HoN [Fm-3m]
functional: PBEsol
bulk modulus K: 176 GPa